Computed values

LDA on r2SCAN+rVV10 geometries run on a free-standing (100) film of 4 cation layers cut from polar orthorhombic (Pca21) ZrO2, polar axis c, with 2 H2O taken up on each face per 26 Å² cell (remark: the same calculation in r2SCAN+rVV10 missed its lab check) finished: surface energy γ (mean of both faces, relative to the crystal and free H2O at 0 K) = -0.5 J m⁻², ΔE per adsorbed H2O with respect to the clean film (negative when adsorption is favored) = -2.015 eV
PBEsol in Quantum ESPRESSO on r2SCAN+rVV10 geometries run on freestanding (110)-oriented tetragonal HfO2 (P42/nmc) thin film with a thickness of 5 cation layers, indices in the a, b, c = 3.6, 3.6, 5.2 Å setting, adsorbate-free, no symmetry breaking allowed (remark: not checked against measurements; keeps its phase only while its symmetry is held) finished: surface energy γ (mean of both faces) = 2.0 J m⁻²
PBEsol on r2SCAN+rVV10 geometries run on substrate-free Hf0.5Zr0.5O2 film with a thickness of 2 cation layers, cut parallel to the (111) plane of the polar Pca21 crystal, polar axis along c, alternating Hf and Zr planes, 4 H2O adsorbed on each surface and 1 H⁺ transferred from the positive to the negative surface per 45 Å² cell (remark: not checked against measurements) finished: surface energy γ (mean of both faces, relative to the crystal and free H2O at 0 K) = -0.4 J m⁻², E_form from bulk monoclinic P21/c and free molecular H2O at 0 K = -215.5 meV per cation, ΔE_bulk of the parent phase relative to the m-phase (P21/c) = 55.2 meV per cation, H2O adsorption energy per cell relative to the bare film (negative = favorable) = -9.172 eV